Computed values

Al2PSb (R3m), biaxial ε∥ = -1.5%, (10-10) plane
functional: PET-OMAD-S (machine-learned potential)
energy relative to the unstrained cell: 4.062 meV/atom
mean in-plane stress, positive in tension: -1.785 GPa